Computed values

Calculations on the displacement of 3 H2O from [ZrF4(H2O)4] by F⁻ to yield [ZrF5(H2O)]⁻ in water with ωB97M-V/SMD//B3LYP-D4 with no outer waters (remark: this method missed its lab check; the method's mean absolute error on like measurements is 8.1 log units) yield a log stability constant (log₁₀ K) at 25 °C of 22.5 and a standard Gibbs free energy of reaction at 25 °C of -128.3 kJ mol⁻¹.
With ωB97M-V/SMD//B3LYP-D4 with 12 explicit outer waters plus a DLPNO-CCSD(T) correction found without them, we obtain for the binding of Cl⁻ to [SnCl4(H2O)2] in water to give [SnCl5(H2O)]⁻ and H2O (remark: the same calculation in ωB97M-V/SMD missed its lab check; the method's mean absolute error on like measurements is 2.3 log units) a log stability constant (log₁₀ K) at 25 °C of -2.7.
Calculations on the aqueous equilibrium [CoCl(H2O)5]⁺ + Cl⁻ ⇌ [CoCl2(H2O)4] + H2O with r2SCAN-D4/SMD//B3LYP-D4 with no outer waters (remark: the same calculation in ωB97M-V/SMD missed its lab check; the method's mean absolute error on like measurements is 8.8 log units) yield a log stability constant (log₁₀ K) at 25 °C of 7.0.
Calculations on [Zn(H2O)6]^2+ + C2H3N3 <=> [Zn(C2H3N3)(H2O)5]^2+ + H2O (aqueous) (ligand, in any protonation state: 1,2,4-triazole) with PBE0-D3(BJ)/SMD//B3LYP-D4 with 12 explicit outer waters (remark: the same calculation in ωB97M-V/SMD missed its lab check; the method's mean absolute error on like measurements is 2.2 log units) yield a log stability constant (log₁₀ K) at 25 °C of 3.3.
With LC-ωPBE-D3(BJ)/SMD//B3LYP-D4 with no outer waters, we obtain for the complexation reaction [Cu(C2H3N3)(OH)] + C2H2N3⁻ → [Cu(C2H2N3)2]⁻ + H2O in water (ligand, in any protonation state: 1,2,4-triazole) (remark: the same calculation in ωB97M-V/SMD missed its lab check; the method's mean absolute error on like measurements is 8.8 log units) a log stability constant (log₁₀ K) at 25 °C of 10.7.
With PBE0-D3(BJ)/SMD//B3LYP-D4 with no outer waters, we obtain for the aqueous equilibrium [Cr(H2O)6]³⁺ + C2H7NO ⇌ [Cr(C2H7NO)(H2O)5]³⁺ + H2O (ligand, in any protonation state: ethanolamine) (remark: the same calculation in ωB97M-V/SMD missed its lab check; the method's mean absolute error on like measurements is 8.8 log units) a log stability constant (log₁₀ K) at 25 °C of 11.6.
Calculations on the aqueous equilibrium [GeF3]⁻ + F⁻ ⇌ [GeF4]²⁻ with r2SCAN-D4/SMD//B3LYP-D4 with no outer waters (remark: the same calculation in ωB97M-V/SMD missed its lab check; the method's mean absolute error on like measurements is 8.8 log units) yield a log stability constant (log₁₀ K) at 25 °C of -1.8.
Calculations on the reaction [Ni(H2O)6]²⁺ + HS⁻ ⇌ [Ni(HS)(H2O)5]⁺ + H2O in aqueous solution (ligand, in any protonation state: sulfide) with LC-ωPBE-D3(BJ)/SMD//B3LYP-D4 with no outer waters (remark: the same calculation in ωB97M-V/SMD missed its lab check; the method's mean absolute error on like measurements is 8.8 log units) yield a log stability constant (log₁₀ K) at 25 °C of 12.6.
With DLPNO-CCSD(T)/CBS//B3LYP-D4 plus ωB97M-V/SMD solvation with no outer waters, we obtain for the displacement of 3 H2O from [Sn(H2O)5]²⁺(aq) by C2H4NO2⁻(aq) to form [Sn(C2H4NO2)(H2O)2]⁺(aq) (ligand, in any protonation state: glycinate) (remark: the same calculation in ωB97M-V/SMD missed its lab check; the method's mean absolute error on like measurements is 9.5 log units) a log stability constant (log₁₀ K) at 25 °C of 20.3.
With PBE0-D3(BJ)/SMD//B3LYP-D4 with no outer waters, we obtain for the aqueous 1:1 reaction of [Ru(H2O)6]³⁺ with the C4H2O4²⁻ anion yielding [Ru(C4H3O4)(OH)(H2O)4]⁺ plus H2O (ligand, in any protonation state: maleate) (remark: the same calculation in ωB97M-V/SMD missed its lab check; the method's mean absolute error on like measurements is 8.8 log units) a log stability constant (log₁₀ K) at 25 °C of 25.6.
With ωB97M-V/C-PCM//B3LYP-D4 with no outer waters, we obtain for [Fe(H2O)6]³⁺ + C6H4N3⁻ ⇌ [Fe(C6H5N3)(OH)(H2O)4]²⁺ + H2O in water (ligand, in any protonation state: benzotriazole) (remark: the same calculation in ωB97M-V/SMD missed its lab check) a log stability constant (log₁₀ K) at 25 °C of 28.5.
Calculations on the aqueous equilibrium [Ag(NH3)3]⁺ + NH3 ⇌ [Ag(NH3)4]⁺ with PBE0-D3(BJ)/SMD//B3LYP-D4 with 12 explicit outer waters (remark: the same calculation in ωB97M-V/SMD missed its lab check; the method's mean absolute error on like measurements is 2.2 log units; a species often fell apart among outer waters) yield a log stability constant (log₁₀ K) at 25 °C of -1.6.
With r2SCAN-D4/SMD//B3LYP-D4 with no outer waters, we obtain for the aqueous 1:1 reaction of [Au(H2O)4]³⁺ with the C3H2O4²⁻ anion yielding [Au(C3H3O4)(OH)(H2O)2]⁺ plus H2O (ligand, in any protonation state: malonate) (remark: the same calculation in ωB97M-V/SMD missed its lab check; the method's mean absolute error on like measurements is 8.8 log units) a log stability constant (log₁₀ K) at 25 °C of 45.9.
Calculations on the reaction [Ni(H2O)6]²⁺ + C2H2N3⁻ ⇌ [Ni(C2H2N3)(H2O)5]⁺ + H2O in aqueous solution (ligand, in any protonation state: 1,2,3-triazole) with r2SCAN-D4/SMD//B3LYP-D4 with 12 explicit outer waters (remark: the same calculation in ωB97M-V/SMD missed its lab check; the method's mean absolute error on like measurements is 1.9 log units) yield a log stability constant (log₁₀ K) at 25 °C of 6.3.
Calculations on [Y(H2O)8]³⁺ + H2PO4⁻ ⇌ [Y(H2PO4)(H2O)7]²⁺ + H2O in water (ligand, in any protonation state: phosphate) with r2SCAN-D4/SMD//B3LYP-D4 with no outer waters (remark: the same calculation in ωB97M-V/SMD missed its lab check; the method's mean absolute error on like measurements is 8.8 log units) yield a log stability constant (log₁₀ K) at 25 °C of 6.2.
Calculations on the aqueous equilibrium [Ag(CN)2]⁻ + CN⁻ ⇌ [Ag(CN)3]²⁻ (ligand, in any protonation state: cyanide) with r2SCAN-D4/SMD//B3LYP-D4 with 12 explicit outer waters (remark: the same calculation in ωB97M-V/SMD missed its lab check; the method's mean absolute error on like measurements is 1.9 log units) yield a log stability constant (log₁₀ K) at 25 °C of 3.7.
Calculations on [Pb(NH3)3(H2O)2]^2+ + NH3 <=> [Pb(NH3)4(H2O)]^2+ + H2O (aqueous) with ωB97M-V/SMD//B3LYP-D4 with 12 explicit outer waters (remark: this method missed its lab check; the method's mean absolute error on like measurements is 1.8 log units) yield a log stability constant (log₁₀ K) at 25 °C of 1.2 and a standard Gibbs free energy of reaction at 25 °C of -6.8 kJ mol⁻¹.
With r2SCAN-D4/SMD//B3LYP-D4 with no outer waters, we obtain for the aqueous equilibrium [Co(H2O)6]²⁺ + C3H6NO3⁻ ⇌ [Co(C3H6NO3)(H2O)4]⁺ + 2 H2O (ligand, in any protonation state: L-serinate) (remark: the same calculation in ωB97M-V/SMD missed its lab check; the method's mean absolute error on like measurements is 8.8 log units) a log stability constant (log₁₀ K) at 25 °C of 13.7.
With ωB97M-V/C-PCM//B3LYP-D4 with no outer waters, we obtain for the aqueous equilibrium [Ru(H2O)6]³⁺ + CH2N5⁻ ⇌ [Ru(CH3N5)(OH)(H2O)4]²⁺ + H2O (ligand, in any protonation state: 5-aminotetrazolate) (remark: the same calculation in ωB97M-V/SMD missed its lab check) a log stability constant (log₁₀ K) at 25 °C of 32.2.
Calculations on the ligand substitution reaction [Y(H2O)8]³⁺ + NH3 → [Y(NH3)(H2O)7]³⁺ + H2O in water with ωB97M-V/SMD//B3LYP-D4 with 12 explicit outer waters plus a DLPNO-CCSD(T) correction found without them (remark: the same calculation in ωB97M-V/SMD missed its lab check; the method's mean absolute error on like measurements is 2.3 log units) yield a log stability constant (log₁₀ K) at 25 °C of 2.3.
Calculations on [Fe(H2O)6]³⁺ + CH2N5⁻ ⇌ [Fe(CH3N5)(OH)(H2O)4]²⁺ + H2O in water (ligand, in any protonation state: 5-aminotetrazolate) with PBE0-D3(BJ)/SMD//B3LYP-D4 with no outer waters (remark: the same calculation in ωB97M-V/SMD missed its lab check; the method's mean absolute error on like measurements is 8.8 log units) yield a log stability constant (log₁₀ K) at 25 °C of 19.7.
Calculations on aqueous F⁻ association ([Cd(H2O)7]²⁺ + F⁻ = [CdF(H2O)5]⁺ + 2 H2O) with DLPNO-CCSD(T)/CBS//B3LYP-D4 plus ωB97M-V/SMD solvation with no outer waters (remark: the same calculation in ωB97M-V/SMD missed its lab check; the method's mean absolute error on like measurements is 9.5 log units) yield a log stability constant (log₁₀ K) at 25 °C of 15.3.
Calculations on the aqueous equilibrium [Zn(H2O)6]²⁺ + C2H3N ⇌ [Zn(C2H3N)(H2O)5]²⁺ + H2O (ligand, in any protonation state: acetonitrile) with LC-ωPBE-D3(BJ)/SMD//B3LYP-D4 with no outer waters (remark: the same calculation in ωB97M-V/SMD missed its lab check; the method's mean absolute error on like measurements is 8.8 log units) yield a log stability constant (log₁₀ K) at 25 °C of 0.2.
Calculations on the aqueous equilibrium [Ti(H2O)7]⁴⁺ + F⁻ ⇌ [TiF(H2O)5]³⁺ + 2 H2O with r2SCAN-D4/SMD//B3LYP-D4 with no outer waters (remark: the same calculation in ωB97M-V/SMD missed its lab check; the method's mean absolute error on like measurements is 8.8 log units) yield a log stability constant (log₁₀ K) at 25 °C of 37.4.